Computed values

At the rev-vdW-DF2 level, IrCl3(a) + Si(CH3)3(a) → IrCl2(a) + SiCl(CH3)3(a) on an Ir(111) surface shows a Ir-Cl distance in the transition state (breaking bond) of 3.68 Å, a Cl-Si distance in the transition state (forming bond) of 2.50 Å, a magnitude of the transition state's imaginary frequency (rigid slab) of 141 cm-1, a net Bader charge on the adsorbate in the transition state of -0.34 e and a zero-point correction to the forward barrier of -0.01 eV.